Calculated properties

Crystal & Theory & Remark & Result \\
\hline
CH3OH adsorbed on Si/Ti-terminated C54-TiSi2(131) (axes a < b < c) & rev-vdW-DF2 & - & ΔE_ZPE upon adsorption 0.05 eV; adsorbate net charge from Bader charge analysis 0.00 e; Δφ on adsorption at 1.11 nm² per adsorbate -0.71 eV; highest harmonic vibrational frequency of the adsorbate 3523 1/cm \\
CO2 on the Al-terminated (100) surface of NiAl & rev-vdW-DF2 & - & ΔE_ZPE upon adsorption 0 eV; adsorbate net charge from Bader charge analysis -1.89 e; Δφ on adsorption at 1.0 nm² per adsorbate 0.27 eV; highest harmonic vibrational frequency of the adsorbate 1239 1/cm \\
H2O on the Al/Cu-terminated η2-CuAl(001) surface, with a the longest and b the shortest cell axis & rev-vdW-DF2 & - & ΔE_ZPE upon adsorption 0.08 eV; adsorbate net charge from Bader charge analysis -0.13 e; Δφ on adsorption at 1.23 nm² per adsorbate -0.29 eV; highest harmonic vibrational frequency of the adsorbate 3536 1/cm \\
Al(CH3)2Cl(ads) on RuAl(110) with Al/Ru termination & rev-vdW-DF2 & some starts fell apart, so it may be short-lived & ΔE_ZPE upon adsorption 0.03 eV; adsorbate net charge from Bader charge analysis 0.10 e; Δφ on adsorption at 1.01 nm² per adsorbate -0.15 eV; highest harmonic vibrational frequency of the adsorbate 3048 1/cm \\
C6H6 adsorbed on Pt(111) & rev-vdW-DF2 & - & ΔE_ZPE upon adsorption 0.01 eV; adsorbate net charge from Bader charge analysis 0.17 e; Δφ on adsorption at 1.29 nm² per adsorbate -1.15 eV; highest harmonic vibrational frequency of the adsorbate 3065 1/cm \\